DFT results

Within ωB97M-V//ωB97X-D3(BJ), gaseous Rh(C5Me5)(C2H4)⁻ (anion of: (ethylene)(pentamethylcyclopentadienyl)rhodium) is found to have a ground-state spin multiplicity of 2.

The antiphase boundary on (110) in BP (F-43m) (repeated every 30 Å) was studied in r2SCAN (remark: not checked against measurements), where its computed band gap without the fault equals 1.410 eV.

Within r2SCAN + Landauer transport, the Al-decorated Σ13(510)/[001] STGB in bcc-Mo (taking the place of molybdenum atoms, 3.95 solute atoms per square nanometre) (remark: this method missed its lab check on pure metals' clean boundaries; the solute changed the boundary's structure; may not be converged) is found to have a specific resistance added to the clean boundary's of 0.393 fΩ m², a specific resistance of 0.982 fΩ m², a mean electron reflection probability of 54.8 % and a Landauer conductance per area of 0.5583 ×10¹⁵ S/m².

The band of the rock of CH3 bonded to Si (mixed with the antisymmetric Si-C stretch of CH3 bonded to Si; the 3rd highest in wavenumber of 3 such; 3 modes per cell) at the reacting site after the step O-H* + SiMe3(NMe2) → O-SiMe3* + HNMe2 on hydroxylated bixbyite In2O3(111), with 3.4 bridging OH per nm² (1.8 nm² cell) was studied in r2SCAN+rVV10 (remark: noisy force constants; the product may have lower forms), where its share of the named motion in the band equals 66 %.

An H atom (neighbours Ga at 1.66 Å (which has 3 O), Zn at 1.78 Å (3 O), Zn at 2.20 Å (3 O); nearest O at 2.70 and 2.72 Å) at an O vacancy holding two H (charge 0; as two H on metals; the missing O was bonded to 1 In, 1 Ga and 2 Zn; nearest metals Ga at 1.8 Å, Zn at 1.8 Å, Zn at 2.5 Å, In at 2.9 Å and Zn at 3.5 Å) in In-Ga-Zn oxide (amorphous, 1:3:6 metal atomic ratio) was studied in LAK on r2SCAN geometries (remark: such values missed their lab check, which had only other elements; a learned potential made the glass; includes a lasting rearrangement of the glass), where its quadrupole coupling C_Q of ²H equals 0.071 MHz and its field-gradient asymmetry η equals 0.31.

Within TASK, a Ga dangling bond (backed by three N) with added H near the interface of Al2O3 on Al0.25Ga0.75N(0001) (interface 1 (Al2O3 on Ga-polar Al0.25Ga0.75N(0001)), 0.8 Å into the Al0.25Ga0.75N) (remark: one site in one model; one charge is only metastable; a lower structure may be missing; the passivant doesn't stay bonded at the defect; the defect moves or rebonds away from this site; the same calculation in HSE06 missed its lab check) is found to have a transition level above valence band of Al0.25Ga0.75N (+1/0) of -0.01 eV.

the formation of cyclo[C(CH3)CH2CH2CH2CH]* and H* from cyclo[C(CH3)CH2CH2CH2CH2]* on the Si termination of PtSi(011) (lattice constants b < a < c) was studied in rev-vdW-DF2, where its C-H distance in the transition state (breaking bond) equals 1.87 Å, its magnitude of the transition state's imaginary frequency (rigid slab) equals 573 cm-1, its net Bader charge on the adsorbate in the transition state equals -0.69 e and its zero-point correction to the forward barrier equals -0.17 eV.

Within B2GP-PLYP-D3(BJ)//ωB97X-D3(BJ), dissociative electron attachment to gas-phase TaOF yielding TaO⁻ + F (remark: not checked against measurements; spin-contaminated) is found to have a thermochemical threshold energy at 0 K of 5.17 eV.

OsAl (Pm-3m) was studied in r2SCAN with spin–orbit coupling + Boltzmann transport (remark: the same calculation in r2SCAN missed its lab check), where its electron mean free path at 295 K, as ρλ over the phonon-limited resistivity equals 7.86 nm and its current-weighted electron mean free path at 295 K equals 8.31 nm.

polar orthorhombic (Pca21) HfO2 with Ca on 3.12% of the cation sites and compensating vacancies on 1.56% of the O sites (ε = 0% (biaxial), (111) film, Hf31CaO63 SQS supercell, uniform P reversal, oxygen moving across the cation planes via a Pbcm structure) was studied in HSE06 on r2SCAN+rVV10 geometries, where its computed band gap (at the transition state) equals 4.97 eV.

dissociative electron attachment to gas-phase VO(NH2)2 yielding V(NH2)2⁻ + O was studied in ωB97M-V//ωB97X-D3(BJ) (remark: not checked against measurements; unsure, as CCSD(T) disagrees; a ground state's spin is unsure), where its thermochemical threshold energy at 0 K equals 6.15 eV.

Within CCSD(T)//ωB97X-D3(BJ), the dissociation of an isolated SbOCl2 molecule into SbCl2 and O⁻ upon capture of a free electron (remark: not checked against measurements) is found to have a thermochemical threshold energy at 0 K of 1.56 eV.

the gas-phase reaction NiCl2(cod) → NiCl2 + cod (cod: 1,5-cyclooctadiene) was studied in r2SCAN-D4//PBE0-D3(BJ) (remark: not checked against measurements; a ground state's spin is unsure), where its bond dissociation enthalpy at 298 K equals 131.7 kJ/mol.

an unsupported 8-cation-layer HfO2 (100) slab cleaved from the tetragonal P42/nmc phase (indices referred to a 3.6 × 3.6 × 5.2 Å cell, 3 O adsorbed as peroxide per 37 Å² surface cell on each side) was studied in r2SCAN+rVV10 (remark: not checked against measurements; it may have no barrier to the lower form; only metastable), where its mean bond length of O bound to 3 cations (at the face with the higher vacuum level) equals 2.06 Å, its mean Bader charge of O bound to 3 cations (at the face with the higher vacuum level) equals -1.28 e, its mean bond length of peroxide O bound to 1 cation (at the face with the higher vacuum level) equals 2.02 Å, its mean Bader charge of peroxide O bound to 1 cation (at the face with the higher vacuum level) equals -0.54 e, its mean bond length of peroxide O bound to 2 cations (at the face with the higher vacuum level) equals 2.15 Å and its mean Bader charge of peroxide O bound to 2 cations (at the face with the higher vacuum level) equals -0.74 e.

α-PtBi2 (relaxed using the r2SCAN functional, a the shortest axis and c the longest) was studied in PBEsol + Boltzmann transport with a constant mean free path (remark: the same calculation in r2SCAN missed its lab check; without dispersion, so weakly bound layers or chains may lie too far apart), where its apparent carrier density from the size of the mean Hall coefficient at 295 K equals 1.45 ×10²² cm⁻³ and its Hall mobility at 295 K per nm of mean free path equals 1.18 cm²/(V s).

Within CCSD(T)//PBE0-D3(BJ), the gas-phase reaction AuMe(thf) → AuMe + THF (thf: tetrahydrofuran) is found to have a bond dissociation enthalpy at 298 K of 86.2 kJ/mol.

Al substituting for Sc at the Σ5 (310)[001] symmetric tilt grain boundary in L12 Al3Sc (one antisite atom per 1.06 nm²) was studied in r2SCAN (remark: not checked against measurements), where its Rice-Wang change in the work of separation per antisite atom (negative if embrittling) (antisite atom at its most stable site on either fracture surface) equals -0.54 eV, its change in the work of separation per area (antisite atom at its most stable site on either fracture surface) equals -0.08 J/m² and its free-surface segregation energy from a substitutional site in bulk Al3Sc (negative if bound) (antisite atom at its most stable site on either fracture surface) equals -1.47 eV.

RuO2 on CO-precovered Ru(0001) (3.9 CO/nm²) (in-plane cell area 1.02 nm²) was studied in rev-vdW-DF2, where its shortest bond from adsorbate Ru to surface Ru equals 2.35 Å, its shortest bond from adsorbate O to surface Ru equals 1.98 Å and its longest Ru-O bond length within the adsorbate equals 1.87 Å.

Within r2SCAN, an O atom (bonded to 2 Ga and 1 Zn; 3.90 Å from the defect) at interstitial H (charge +1; as a hydroxyl; nearest metals Ga at 2.3 Å, Zn at 2.4 Å, Zn at 2.5 Å, Zn at 2.6 Å and In at 3.1 Å) in amorphous In-Ga-Zn oxide (In:Ga:Zn = 1:1:2) (remark: such values missed their lab check; a learned potential made the glass; the sign means little, as η is near 1) is found to have a quadrupole coupling C_Q of ¹⁷O of 3.72 MHz and a field-gradient asymmetry η of 0.94.

Within CCSD(T)//ωB97X-D3(BJ), the electron-impact fragmentation of FeH(CO)2 gas into the cation Fe(CO)2⁺ and the atomic anion H⁻ (remark: not checked against measurements; a ground state's spin is unsure) is found to have a thermochemical threshold energy at 0 K of 8.15 eV.

gaseous BiCl (name: bismuth monochloride) was studied in ωB97X-D3(BJ), where its Hirshfeld charge on the Bi atom equals 0.24 e, its Hirshfeld charge on the Cl atom equals -0.24 e, its Hirshfeld spin population on the Bi atom equals 1.86 and its Hirshfeld spin population on the Cl atom equals 0.14.

Within LAK on r2SCAN geometries, an O atom (bonded to 2 In, 1 Ga and 1 Zn; 3.42 Å from the defect) at an O vacancy (charge +2; the missing O was bonded to 3 In; nearest metals In at 2.3 Å, In at 2.5 Å, In at 2.7 Å, In at 3.2 Å and Ga at 3.5 Å) in non-crystalline InGaZnO4 formed by cooling at 270 kelvin per picosecond (remark: such values missed their lab check; a learned potential made the glass) is found to have a quadrupole coupling C_Q of ¹⁷O of -2.06 MHz.

Within transition-state theory on HSE06-D3(BJ)//r2SCAN+rVV10, the reaction PH2C(CH3)3(g) → PHC(CH3)3* + H* (dissociative adsorption) at two neighbouring rebonded atoms at a step's foot (bare Si and bare Si) on stepped Si(001)-(2×1) with rebonded SB steps, H-terminated except at the reaction site (A = 4.73 nm² per surface cell) (remark: r2SCAN+rVV10 missed its lab check on barriers) is found to have a log10 of the rate constant of crossing the barrier in s⁻¹ (from the adsorbed state, 400 °C) of 11.8, a log10 of the rate constant of crossing the barrier in s⁻¹ (from the adsorbed state, 600 °C) of 12.0, a log10 of the rate constant of crossing the barrier in s⁻¹ (from the adsorbed state, 800 °C) of 12.2 and a log10 of the rate constant of crossing the barrier in s⁻¹ (from the adsorbed state, 1000 °C) of 12.3.

Within rev-vdW-DF2//r2SCAN+rVV10, the reaction [C4H9S]* + HfCl4 → Cl* + [C4H9S]HfCl3 at a full inhibitor layer of butanethiol (bound by BuSH → C4H9S* + H*; 4.4 per nm²), less one molecule per cell, on clean NiSi(010) (Pnma setting, b the shortest axis) (A = 1.13 nm² per cell) (remark: not checked against measurements; from a constrained structure, not a true saddle; the reference layer relaxed to a lower form; the slab has a lower form) is found to have a transition-state energy (relative to the separated reactants) of -0.61 eV and an activation barrier (from the adsorbed state) of 0.54 eV.